Simulation summary

| Formula | Symmetry | Functional | Shear modulus [GPa] | Young's modulus of elasticity [GPa] |
|---|---|---|---|---|
| monoclinic In6PdSn2 | No. 5 | r2SCAN+rVV10 | 13 | 36 |